| Crystal | Symmetry | Case | Functional | Remark | Highest optical phonon frequency at Γ [1/cm] |
|---|---|---|---|---|---|
| TaNbCo3Cu | R3m | +3% biaxial strain in the (0001) plane | SG4 | without LO-TO splitting | 386 |
| trigonal Ga3AlP4 | P3m1 | shear strain of +5.4% between the [0001] and [1-100] directions | PET-MAD-S 1.6+D3(BJ) (machine-learned potential) | without LO-TO splitting | 459 |
| K2TlVSe4 | I-42m | +1% uniaxial strain along [001] | PET-OMat-S+D3(BJ) (machine-learned potential) | without LO-TO splitting | 369 |
| rhombohedral CdB2SiO6 | R-3 | - | DFT (PBEsol) | without LO-TO splitting | 1243 |
| rhombohedral Al4Ga3InP8 | R3m | - | PET-OMat-S (machine-learned potential) | without LO-TO splitting | 456 |
| tetragonal PbZnAg2S4 | I-4 | - | SevenNet-0 (machine-learned potential) | without LO-TO splitting | 264 |
| tetragonal In2AgAsSe2 | I-4m2 | - | PET-OMAD-S (machine-learned potential) | without LO-TO splitting | 215 |
| LiTlCl2 | Cmcm | -3% biaxial strain in the (010) plane | DFT (PBEsol) | without LO-TO splitting | 391 |
| tetragonal Al2CuRu3 | P4/mmm | - | DFT (PBEsol) | without LO-TO splitting | 332 |
| Zr2CTe | P63/mmc | - | PET-MAD-S 1.6 (machine-learned potential) | without LO-TO splitting | 510 |
| trigonal Ag3PO4 | P-3m1 | +1% uniaxial deformation along [11-20] | r2SCAN meta-GGA | without LO-TO splitting | 1000 |
| monoclinic Al2InSe3 | C2/m | - | HSE06+D3(BJ) | without LO-TO splitting | 455 |
| cubic ZrZn2O4 | Fd-3m | - | r2SCAN meta-GGA | without LO-TO splitting | 753 |
| orthorhombic In2Al2N2PAs | Pmm2 | (100)-plane biaxial strain: +2% | r2SCAN meta-GGA | without LO-TO splitting | 521 |
| rhombohedral AlIn3O6 | R3 | - | r2SCAN meta-GGA | without LO-TO splitting | 650 |
| Ba2Ga2TaNbO10 | P-1 | - | r2SCAN meta-GGA | without LO-TO splitting | 879 |
| trigonal SnHfSe2Te2 | P3m1 | - | r2SCAN+rVV10 | without LO-TO splitting | 226 |
| triclinic MoN2F4 | P-1 | - | rVV10 | without LO-TO splitting | 2321 |
| rhombohedral ZnCd4Se2Te3 | R3m | - | DFT (PBEsol) | without LO-TO splitting | 192 |
| tetragonal AuTiZr2 | P4/mmm | (100)-plane biaxial strain: -0.8% | EAM (force field) | without LO-TO splitting | 234 |
| orthorhombic HZnOF | Pnma | - | r2SCAN meta-GGA | without LO-TO splitting | 3689 |
| trigonal Hg2Cd3MgTe6 | P3m1 | +3.6% uniaxial deformation along [1-100] | MACE-MPA-0 (machine-learned potential) | without LO-TO splitting | 234 |
| rhombohedral ZnHg2Mg2S5 | R3m | - | PET-MAD-S 1.6 (machine-learned potential) | without LO-TO splitting | 395 |
| Zr2Zn3Si | Pmm2 | - | SevenNet-0 (machine-learned potential) | without LO-TO splitting | 347 |
| rhombohedral Ge7S3Se4 | R3m | - | DFT (PBEsol) | without LO-TO splitting | 255 |
| cubic HgBe3Te4 | P-43m | (110)-plane biaxial strain: +1.5% | DFT (PBEsol) | without LO-TO splitting | 469 |
| In2Al2AsSb3 | Pmm2 | on the lattice of In2Ga2AsSb3 | DFT (PBEsol) | without LO-TO splitting | 324 |
| wurtz-kesterite ZnCu2SiS4 | - | (100)-plane biaxial strain: +1.2% | r2SCAN meta-GGA | without LO-TO splitting | 503 |
| rhombohedral Ga5N2Sb3 | R3m | - | r2SCAN meta-GGA | without LO-TO splitting | 622 |
| tetragonal SnPt2HfCa | I-4m2 | - | r2SCAN meta-GGA | without LO-TO splitting | 187 |
| orthorhombic Zn2Mg2S3Te | Amm2 | - | HSE06 hybrid DFT | without LO-TO splitting | 381 |
| monoclinic Mg2Si2P3Sb | C2 | - | PET-OMat-S (machine-learned potential) | without LO-TO splitting | 453 |